Simulation summary

HSE06-D3(BJ)//r2SCAN+rVV10 run on fluorinated m-ZrO₂(1̄11), F areal density 18.0 × 10¹⁴ cm⁻², reaction Zr(NMe2)* + 3 F* → Zr vacancy + ZrF3(NMe2)(g) at a top Zr atom (originally bonded to 6 F; already out on the surface, 6.4 Å from its lattice site), restructured surface, 1.33 nm² supercell (remark: not checked against measurements; includes a rearrangement of the surface; the surface has many rebuilt forms, and lower ones may exist; the surface is metastable, as it has a lower form) finished: energy change on desorption of the etch product = 2.81 eV
r2SCAN+rVV10 run on Sc₂O₃ in the amorphous state, one H2 molecule, lowest-energy site in one cell, centered 2.25 Å from the nearest atom of the pristine glass, shortest contact H–O 2.06 Å (remark: not checked against measurements; a learned potential made the glass; for the intact gas, which may also react with the glass) finished: incorporation energy relative to the isolated gas species (negative if bound) = 0.10 eV, zero-point energy correction to the solution energy = 0.16 eV
rev-vdW-DF2 run on Ir(111) surface with a (2×2) overlayer of O in fcc hollows at 0.25 ML coverage, band of the bend of CH bonded to two C, Ir and Pt (mixed with the rock of CH2 bonded to C and Ir; the 4th highest in wavenumber of 4 such; 2 modes per cell) at the reacting site after the step Pt(MeCp)Me3 → C9H15Pt* + H* (Pt(MeCp)Me3 dissociates at a C-H bond of the ring's methyl), slab model with a cell area of 1.0 nm² (remark: not checked against measurements; the product may have lower forms) finished: surface-normal component of the infrared intensity per cell = 74 km/mol
HSE06 run on H_i in amorphous SnO₂, mean over 3 sites with 3 Sn around the hydroxyl's O, Fermi level at the conduction band minimum, against ½H2 (remark: a learned potential made the glass; not checked against measurements) finished: formation energy in charge state +1 = -1.27 eV
RPBE on r2SCAN geometries run on IrSi (iridium monosilicide) [Pnma], Fe diffusing by the vacancy mechanism, at an Ir lattice site with a paired Ir vacancy, cell axes ordered b < a < c (remark: not checked against measurements; an upper bound; activation energies built on it missed their lab check) finished: migration energy along [010] = 2.58 eV, upper bound on the migration barrier within the (100) plane = 2.75 eV, upper bound on the 3D migration barrier = 2.88 eV, energy of the highest solute–vacancy exchange transition state above the lowest-energy solute–vacancy pair = 2.36 eV
r2SCAN+rVV10 run on Cu(111) with no preadsorbed species, band of the antisymmetric deformation of CH3 bonded to Si (mixed with the antisymmetric deformation of CH3 bonded to N; umbrella of CH3 bonded to N; 7 modes per cell) at the reacting site after the step SiMe3(NMe2) → SiMe3* + NMe2*, slab model with a cell area of 0.9 nm² (remark: not checked against measurements; the product may have lower forms) finished: surface-normal component of the infrared intensity per cell = 1.0 km/mol
HSE06 run on V_O + 2H defect close to the β-Ga₂O₃(2̄01)/amorphous Al₂O₃ interface, 3.3 Å inside β-phase Ga₂O₃ from interface #1 (remark: one site in one model; one charge is only metastable; includes a wider rearrangement of the stack; its depth differs with its charge; this method missed its lab check) finished: defect transition energy (+2/+1) measured upward from the top of the β-Ga₂O₃ valence band = 5.49 eV
optB88-vdW//rev-vdW-DF2 run on the reaction H2* → 2 H* on Rh(111) precovered with 2.5 (MeCp) per nm², 1.57 nm² cell (remark: the same calculation in rev-vdW-DF2 missed its lab check on clean surfaces' barriers; no saddle, as the path falls straight to the products) finished: maximum energy along the proposed path relative to the separately adsorbed products = 0.78 eV
r²SCAN run on amorphous indium-gallium oxide (1:1 In:Ga), Ga atom (bonded to 4 O; 3.89 Å from the defect) at interstitial H (charge -1; as H on metal; nearest metals In at 1.8 Å, In at 2.1 Å, In at 3.1 Å, Ga at 3.3 Å and Ga at 3.3 Å) (remark: such values missed their lab check; a learned potential made the glass; usually not the lowest form at this charge; includes a lasting rearrangement of the glass; the sign means little, as η is near 1) finished: C_Q(⁷¹Ga) = 16.4 MHz, EFG asymmetry parameter η = 0.94
ωB97X-D3(BJ) run on gas-phase ligand exchange Hf(N(CH3)2)3Cp + Si2H6 → HfH(N(CH3)2)2Cp + CH3N(CH3)SiH2SiH3 finished: reaction entropy ΔSr (298 K, 1 bar) = 24.6 J/(mol K), ΔZPE of reaction = 1.3 kJ mol⁻¹
HSE06 ΔSCF run on SiO₂/4H-SiC structure with polar interfaces, Si atom (bonded to 3 O at 1.60 to 1.66 Å and 1 C at 2.03 Å; 1.2 Å from the defect's centre; 1.1 Å into the amorphous SiO2 from the interface at the C face (000-1) of 4H-SiC) at an O vacancy (charge 0; 0.7 Å into the amorphous SiO2 from the interface at the C face (000-1) of 4H-SiC) in a stack (remark: atoms' shifts narrowly missed their lab check; one small model of the interface; the frozen core made Si's shifts 12% too large in test molecules) finished: defect-induced shift in the Si 2p binding energy of the same atom = -0.29 eV
rev-vdW-DF2 run on reaction CpH* → (Cp)* + H* on Al/Cu-terminated θ-CuAl2(101) (remark: this method missed its lab check) finished: ETS − EIS, with the adsorbed reactant as initial state = 0.56 eV, transition-state energy referenced to the vapor-phase reactant = -0.13 eV